{"formula": "Si: silicon with 1 C and 2 Si added, in charge state +2, structure f5d9a2", "xc": "r2SCAN", "E − E_initial [eV]": -3.74}